PdNi$_{4}$, (100) film, ≈7-Å-thick layer, film plane {211} in the underlying cubic frame, outermost Ni exchanged for Pt
functional: N12
density of states N(E) averaged over approximately E$_{F}$ ± 0.2 eV: 1.730 states/eV per atom
spin polarisation near the Fermi level: -61.09 %
highest spin magnetic moment among all atomic sites: 0.696 Bohr magnetons